Calculations on Va(Ta)^× in O5Ta2 in No. 65 (28-atom cell, O-rich growth conditions) with RPBE (remark: doubtful: it includes the strain energy of another functional's geometry) yield an E_f of 2.78 eV.
Calculations on O(i)^× in GeHf2O8Si in No. 119 (48 atoms per supercell, pure elements as reference) with DFT (PBE) (remark: doubtful: it includes the strain energy of another functional's geometry) yield an E_f of 2.46 eV.
Calculations on Va(S)^× (site 4 of 4) in MoSSe in No. 156 (36 atoms per supercell, pure elements as reference) with PBE+D3(BJ) yield an E_f of 3.41 eV.
Calculations on a neutral As vacancy (site 2 of 3) in In3Ga3PAs5 in Pmm2 (24-atom cell, from the pure elements) with rSCAN (remark: doubtful: it includes the strain energy of another functional's geometry) yield an E_f of 2.98 eV.
Calculations on Ar(i)^× in wurtzite AsIn in No. 186 (36-atom cell, As-rich growth conditions) with DFT (PBEsol) yield an E_f of 2.17 eV.
Calculations on Va(As)^× (site 1 of 4) in As2Ga3Sb in No. 156 (48 atoms per supercell, pure elements as reference) with vdW-DF (remark: doubtful: it includes the strain energy of another functional's geometry) yield an E_f of 1.47 eV.
Calculations on Va(Al)^× in hcp Al (48 atoms per supercell, pure elements as reference) with PET-MAD-S 1.6 (machine-learned potential) yield an E_f of 0.70 eV. As measured, Al (fcc, Fm-3m) has a vacancy formation energy of 0.66 eV (quenching).
With DFT (r2SCAN), we obtain for Al(Ru)^× in L21 AlNbRu2 (32 atoms per supercell, pure elements as reference) an E_f of 1.69 eV.
Calculations on a neutral Sc-on-Sn antisite (next to 6 Ag and 3 Sc) in ScAgSn in P31m (27-atom cell, from the pure elements) with DFT (LDA) (remark: doubtful: it includes the strain energy of another functional's geometry) yield an E_f of 1.88 eV.
Calculations on a neutral Al vacancy (12-fold site) in IrCuAl2 in Cmme (32-atom cell, from the pure elements) with DFT (r2SCAN) yield an E_f of 2.31 eV.
With optB88-vdW, we obtain for a neutral Al interstitial in Cu2InAlSe4 in I-4 (32-atom cell, from the pure elements) (remark: doubtful: it includes the strain energy of another functional's geometry) an E_f of 2.61 eV.
Calculations on Va(Pb)^× in galena (PbS) (32-atom cell, Pb-rich growth conditions) with DFT (PBE) (remark: doubtful) yield an E_f of 2.47 eV.